Calculated properties

compound; space group; case; method; remark; result
(110) tetragonal TaNb₂W₃ surface; P4/mmm; 4.5 Å thick film; LDA; -; mean density of states in a window of roughly ±0.2 eV centred on E_F 1.272 states/eV per atom
(001) tetragonal Ba₂NiO₄ surface; I4/mmm; 6.4 Å thick film; LDA; -; mean density of states in a window of roughly ±0.2 eV centred on E_F 0.987 states/eV per atom
(110) tetragonal Ti₃Cu₂ surface; I4/mmm; 8.7 Å thick film; HSE06; -; mean density of states in a window of roughly ±0.2 eV centred on E_F 0.654 states/eV per atom
(001) cubic Co₄GaSe₈ surface; F4̄3m; 15.0 Å thick film; PBEsol; -; mean density of states in a window of roughly ±0.2 eV centred on E_F 0.390 states/eV per atom
(001) tetragonal Cu₈Sn surface; I4/mmm; 3.7 Å thick film; r2SCAN; -; mean density of states in a window of roughly ±0.2 eV centred on E_F 0.345 states/eV per atom
(010) monoclinic CaMg₃Zn surface; P2₁/m; 8.5 Å thick film; BEEF-vdW; doubtful; mean density of states in a window of roughly ±0.2 eV centred on E_F 0.509 states/eV per atom
(100) tetragonal K₂NaCdF₆ surface; I4/m; 9.0 Å thick film; HISS; doubtful: the average over energy may be far from the value at the Fermi level itself, and can even change the other way; mean density of states in a window of roughly ±0.2 eV centred on E_F 0.820 states/eV per atom
(110) tetragonal Sc₅SiS₄ surface; I4/m; 11.6 Å thick film; MS-B86bl; -; mean density of states in a window of roughly ±0.2 eV centred on E_F 0.488 states/eV per atom
(110) tetragonal CuSnSb₂ surface; I4̄2d; 6.5 Å thick film; LDA; doubtful; mean density of states in a window of roughly ±0.2 eV centred on E_F 0.587 states/eV per atom
(100) tetragonal CaRh₂GaGe surface; P4/nmm; 8.3 Å thick film; PBEsol; -; mean density of states in a window of roughly ±0.2 eV centred on E_F 0.462 states/eV per atom
monoclinic NiCu₅Al₄; Cm; -; WC; -; mean density of states in a window of roughly ±0.2 eV centred on E_F 0.288 states/eV per atom
Cr8Rh; I4/mmm; (101) surface, 5.4 Å film; r2SCAN; -; mean density of states in a window of roughly ±0.2 eV centred on E_F 0.977 states/eV per atom
Ru2GeSi; Fm-3m; (110) surface, 8.4 Å film; HSEsol; doubtful; mean density of states in a window of roughly ±0.2 eV centred on E_F 0.283 states/eV per atom
(110) tetragonal Sc₄CoCu₃ surface; P4/mmm; 8.9 Å thick film; r2SCAN; doubtful; mean density of states in a window of roughly ±0.2 eV centred on E_F 0.743 states/eV per atom
RhPd; -; film with its surfaces parallel to the (0001) planes, t_film ≈ 9 Å, surface ∥ parent {0001}_hex, Ni replacing the outermost Pd; PBEsol; -; "mean density of states in a window of roughly ±0.2 eV centred on E_F 2.156 states/eV per atom; spin polarization near the Fermi level -27.56 %; largest local spin magnetic moment μ_spin 0.677 Bohr magnetons"
(010) monoclinic TiMo₃ surface; P2₁/m; 8.8 Å thick film; HSE06; -; mean density of states in a window of roughly ±0.2 eV centred on E_F 0.472 states/eV per atom
(101̄0) trigonal Mn₂Rh₃Sb surface; P3̄m1; 15.0 Å thick film; PBEsol; -; "mean density of states in a window of roughly ±0.2 eV centred on E_F 0.446 states/eV per atom; spin polarization near the Fermi level 34.41 %; largest local spin magnetic moment μ_spin 4.040 Bohr magnetons"
(100) orthorhombic Ni₂AgSn surface; Ama2; 4.4 Å thick film; r2SCAN; -; mean density of states in a window of roughly ±0.2 eV centred on E_F 0.693 states/eV per atom
Au2CuSn3; P6322; (11-20) surface, 3.7 Å film; HISS; -; mean density of states in a window of roughly ±0.2 eV centred on E_F 0.347 states/eV per atom
orthorhombic TiW₃N₄; Imm2; -; HSE12s; -; mean density of states in a window of roughly ±0.2 eV centred on E_F 0.334 states/eV per atom
Zr3VIn2C2; P3m1; (11-20) surface, 4.9 Å film; LDA; -; mean density of states in a window of roughly ±0.2 eV centred on E_F 0.767 states/eV per atom
Nb4W2Mo3; P-3m1; (11-20) surface, 4.5 Å film; HISS; -; mean density of states in a window of roughly ±0.2 eV centred on E_F 1.051 states/eV per atom
tetragonal GaSn₂Sb; I4̄2d; -; PBEsol; -; "mean density of states in a window of roughly ±0.2 eV centred on E_F 0.052 states/eV per atom; Voigt–Reuss–Hill shear modulus 22.92 GPa; VRH Young's modulus 58.59 GPa; c11 65.07 GPa; c12 34.05 GPa; c13 32.88 GPa"
(100) tetragonal CaRuRhC₂ surface; I4̄m2; 14.8 Å thick film; LDA; -; mean density of states in a window of roughly ±0.2 eV centred on E_F 0.383 states/eV per atom